Calculated properties

With r2SCAN, we obtain for MoRu (space group P-6m2, #187) a mean density of states in a window of roughly ±0.2 eV centred on EF of 0.843 states/eV per atom and a mean Fermi velocity ⟨vF⟩ of 5.299 10⁵ m/s.